First-principles data

We ran WC on Hf2VPt (Fm-3m) and found that its V/N is 17.3 Å³/atom.
When CuAcF6 (C2/m) is calculated with SevenNet-0 (machine-learned potential), the V/N is 12.9 Å³/atom.
We ran HSE06 hybrid DFT on Zn4BeSSe4 (R3m) and found that its V/N is 21.3 Å³/atom.
We ran BLYP on Ga3InBSb5 (R3m) and found that its V/N is 30.9 Å³/atom.
We ran r2SCAN meta-GGA on TiScB4 (Immm) and found that its V/N is 9.2 Å³/atom.
We ran PET-OMat-S (machine-learned potential) on CuPt2NiCo2 (I4/mmm) and found that its V/N is 12.8 Å³/atom.
We ran PET-OMAD-S+D3(BJ) (machine-learned potential) on NaLiIn2Te4 (I-4) and found that its V/N is 33.4 Å³/atom.
We ran MACE-MPA-0 (machine-learned potential) on CN (Pnnm) and found that its V/N is 6.3 Å³/atom.